Compound; Symmetry; Case; Functional; Remark; Formation energy from the elements [eV/atom]
Ge2NbRu3V; R3m; -; RPA@r2SCAN; -; -0.41
Co2Pd2Ni3; R3m; -; SevenNet-l3i5 (machine-learned potential); -; 0.10
C2N2O2Sn; P-1; -; MACE-MPA-0 (machine-learned potential); doubtful: it includes the strain energy of another functional's geometry; -0.60
CoNi3Si2; P-6m2; -; RPA@r2SCAN; -; -0.34
Mo2S4SnTe2; P3m1; -; r2SCAN+D3(BJ); -; -0.45
CoGe2Pt2Ru; P-6m2; -; MACE-MPA-0 (machine-learned potential); -; -0.15
Mo2NbS3Se3; P3m1; -; r2SCAN+D3(BJ); -; -0.96
Cs2Na2HgSb2; R-3m; -; PET-MAD-S 1.6 (machine-learned potential); -; -0.48
VMnAl2; P4/mmm; -; hybrid DFT (HSE06); doubtful: it includes the strain energy of another functional's geometry; -0.17
AuFPbTe; P4/nmm; -; WC; doubtful: it includes the strain energy of another functional's geometry; -0.87
La3Cd4; Immm; -; hybrid DFT (HSE06); -; -0.36
Co2LaMgSb2; P-3m1; -; MS0; -; -0.48
CoCuNiTi; Pmmm; -; DFT (r2SCAN); -; -0.23
Hf2MnSe4; C2/m; -; DFT (PBEsol); -; -1.08
CuFeGe; Cmcm; -; DFT (PBEsol); -; 0.03
C7H5BrS2; P2_1; -; r2SCAN+D3(BJ); -; 0.05
Cu3AlGa2Te6; Cm; Cm order with 40% unlike pairs; DFT (PBEsol); -; -0.20
Zr2Ti4TaMoGe4; I4mm; -; hybrid DFT (HSE06); -; -0.58
ScRh5Sb; P4/mmm; -; PET-MAD-S 1.6 (machine-learned potential); -; -0.39
O3SiSn; P2/c; -; DFT (PBEsol); -; -2.22
MoTiSnS6; P3m1; -; DFT (LDA); doubtful: it includes the strain energy of another functional's geometry; -0.86
MgPb2Te4Zn; Pmmm; -; SevenNet-0 (machine-learned potential); -; -0.39
ClCr2ISe2; Pmm2; -; DFT (r2SCAN); doubtful: it includes the strain energy of another functional's geometry; -0.96
La2NbO8Ta; C2; -; hybrid DFT (HSE06); -; -3.37